DFT results

When a barium-on-rubidium substitution in vacancy-ordered double perovskite Rb2SnCl6 (substituted fraction x = 1/8) is calculated with PBEsol+D3(BJ) (remark: doubtful: it includes the strain energy of another functional's geometry), the substitution energy is -2.0 eV. We ran DFT (LDA) on Hf substituting for In in delafossite AgInO2 (R-3m) (1 in 7) (remark: doubtful: it includes the strain energy of another functional's geometry) and found that its substitution energy is -4.9 eV. We ran N12 on a lead-on-tin substitution in SnTiO3 (P-1) (substituted fraction x = 1/6) and found that its substitution energy is 0.1 eV. When a magnesium-on-zirconium substitution (7-fold site) in Zr5Te4 (I4/m) (substituted fraction x = 1/15) is calculated with DFT (PBEsol), the substitution energy is 1.2 eV. When Hg substituting for Al in Pt2CuAl (P4/mmm) (1 in 8) is calculated with PET-OMat-S (machine-learned potential), the substitution energy is 2.7 eV. We ran DFT (PBEsol) on a tin-on-aluminum substitution in CuAlSTe (I2_12_12_1) (substituted fraction x = 1/8) and found that its substitution energy is 1.7 eV. When a boron-on-nitrogen substitution (next to 3 Hf and 3 Nb) in HfNbN2 (P-6m2) (substituted fraction x = 1/24) is calculated with r²SCAN+SOC (remark: doubtful: it includes the strain energy of another functional's geometry), the substitution energy is 2.1 eV. We ran PET-OMat-S (machine-learned potential) on Sb substituting for Si in YSiO (R-3m) (1 in 14) and found that its substitution energy is 0.8 eV. When a chlorine-on-oxygen substitution (next to 2 Cu) in Sr2CuO3 (Immm) (substituted fraction x = 1/15) is calculated with BLYP (remark: doubtful: it includes the strain energy of another functional's geometry), the substitution energy is 2.3 eV. When Sn substituting for Si in SrSiO3 (Pm-3m) (1 in 8) is calculated with SG4, the substitution energy is 3.3 eV. We ran BEEF-vdW on a sodium-on-titanium substitution in C11b Ti2Pd (substituted fraction x = 1/18) (remark: doubtful) and found that its substitution energy is 2.6 eV. We ran AM05 on Li substituting for Cd in NaTlCdTe2 (C2/m) (1 in 6) (remark: doubtful: it includes the strain energy of another functional's geometry) and found that its substitution energy is -0.3 eV.